DFT results

| formula | space group | method | result |
|---|---|---|---|
| Cs2Au2Tl | C2/c | r2SCAN meta-GGA | per-atom electron population of the occupied Tl(6p) states 1.9; DOS-weighted average of E − E_F over occupied Tl 6p states -2.16 eV |
| Hf4Ir7Ga6 | Im-3m | r2SCAN meta-GGA | per-atom electron population of the occupied Hf(5d) states 2.8; DOS-weighted average of E − E_F over occupied Hf 5d states -3.18 eV; per-atom electron population of the occupied Ir(5d) states 7.9; DOS-weighted average of E − E_F over occupied Ir 5d states -3.09 eV; per-atom electron population of the occupied Ga(4s) states 1.1; DOS-weighted average of E − E_F over occupied Ga 4s states -7.32 eV |